Calculated properties

| Compound | Case | Functional | Remark | Local spin population from Voronoi analysis [electrons] |
|---|---|---|---|---|
| ferroelectric orthorhombic hafnium(IV) oxide | (Al(Hf) + F(O)) complex, charge +1, spin 1/2, on the O site with 3 Hf at a mean 2.10 Å, about C1 symmetry, nucleus: F with 2 Hf at 2.10 to 2.24 Å and 1 Al at 2.32 Å, part of the defect, 2.92 Å from the atom with the most spin | HSE06 | a lower, rearranged state exists; the electron may be partly the host's own | -0.002 |